Simulation summary

A surface W atom (bonded to 10 W, and to 2 Cl of the adsorbate; 0.1 Å above the adsorbate-free surface's top heavy atom) beside the adsorbed product of the step MoCl3* → MoCl2* + Cl* (earlier: MoCl5 dissociates at its bond to Cl, then the fragment gives Cl to the face) on adsorbate-free W(110) (coverage 0.88 per nm²) was studied in r2SCAN+rVV10 (remark: one Cl had left the Mo atom beforehand, which the equation doesn't show; the product may have lower forms), where its d_min(W–W) equals 2.75 angstrom, its longest W–W bond equals 3.18 angstrom and its tungsten–chlorine bond distance to the adsorbate equals 2.60 angstrom.